DFT results

anisotropic Eliashberg theory in PBEsol run on Li2IrIn (F-43m) finished: superconducting critical temperature T_c (anisotropic Migdal–Eliashberg) = 0.0 K